{"compound": "molybdenum diarsenide (MoAs2)", "space_group": "Cmc21", "system": "+2% biaxial strain parallel to (001)", "method": "AM05", "DOS near E_F (about ±0.2 eV) [states/eV per atom]": 0.222}
{"compound": "Ru2CoPt4Ti", "space_group": "P4/mmm", "method": "HSE06 hybrid DFT", "remark": "not the ground state", "DOS near E_F (about ±0.2 eV) [states/eV per atom]": 0.372, "spin polarisation of the electronic states near the Fermi level [%]": -7.97, "largest on-site spin moment [μB]": 2.560}
{"compound": "ordered Zr1.5Ti0.5HfGe2", "space_group": "Amm2", "method": "TM", "DOS near E_F (about ±0.2 eV) [states/eV per atom]": 0.788}
{"compound": "NbAg3", "space_group": "P4/nmm", "method": "r²SCAN+rVV10", "DOS near E_F (about ±0.2 eV) [states/eV per atom]": 0.423}